Calculated properties

Si(100)-2×1 fully covered by H-Si-Si-H dimers, one impact of a neutral 50 eV Ar atom, incident 75° off normal, on a line 1.98 Å from H 1.4 Å above the top and 1.01 Å from H 1.4 Å above the top, slab at 0 K, depth measured down from the highest host atom, negative above it | r2SCAN molecular dynamics (remark: one trajectory, not a mean) | ΔE_pot at 234 fs 11.74 eV | ΔE_pot at 274.1 fs 11.52 eV